DFT results

Calculations on CaTlAlS4 in Cmcm with PET-MAD-S 1.6 (machine-learned potential) yield a lowest ω$_{opt}$(Γ) (< 0 if imaginary) of 27.49 cm⁻¹. Calculations on Pd1 Zn2 in Fm$\bar{3}$m, cubic with hybrid DFT (HSE06) yield a lowest ω$_{opt}$(Γ) (< 0 if imaginary) of 147.4 cm⁻¹. With DFT (r2SCAN), we obtain for Bi1 In1 S4 in P2/c, monoclinic a lowest ω$_{opt}$(Γ) (< 0 if imaginary) of -60.58 cm⁻¹. With DFT (PBEsol), we obtain for Au3 Cd1 Zr2 in P4/mmm, tetragonal a lowest ω$_{opt}$(Γ) (< 0 if imaginary) of 52.91 cm⁻¹. With DFT (PBEsol), we obtain for C3 Hf1 Nb1 Ta1 in Imm2, orthorhombic a lowest ω$_{opt}$(Γ) (< 0 if imaginary) of 141.7 cm⁻¹. With hybrid DFT (HSE06), we obtain for cadmium germanium diphosphide chalcopyrite (-0.5% biaxial strain in the (001) plane) a lowest ω$_{opt}$(Γ) (< 0 if imaginary) of 66.63 cm⁻¹. Calculations on Ag3 Cr1 S4 in P$\bar{4}$3m, cubic (on the lattice of CrAg3Se4) with DFT (r2SCAN) yield a lowest ω$_{opt}$(Γ) (< 0 if imaginary) of 38.54 cm⁻¹. Calculations on Cd2 Ir1 in Fm$\bar{3}$m, cubic (on the lattice of IrIn2) with N12 yield a lowest ω$_{opt}$(Γ) (< 0 if imaginary) of 139.7 cm⁻¹. With optPBE-vdW, we obtain for K2PbBr4 in C2/m (remark: doubtful: it relaxed to a cell whose proportions differ from the given one's by over 8%) a lowest ω$_{opt}$(Γ) (< 0 if imaginary) of 39.73 cm⁻¹. Calculations on Bi2Te3-type indium sesquitelluride in R$\bar{3}$m, rhombohedral (+2.4% uniaxial strain along [0001], other dimensions held) with r2SCAN+D3(BJ) yield a lowest ω$_{opt}$(Γ) (< 0 if imaginary) of -52.57 cm⁻¹. With DFT (PBEsol), we obtain for Ga1 Pt2 Sb1 Zr2 in I$\bar{4}$2d, tetragonal (+2.4% uniaxial strain along [110]) a lowest ω$_{opt}$(Γ) (< 0 if imaginary) of 94.51 cm⁻¹. Calculations on mohite (dicopper tin trisulfide) (at 3 GPa) with DFT (PBEsol) yield a lowest ω$_{opt}$(Γ) (< 0 if imaginary) of 50.66 cm⁻¹.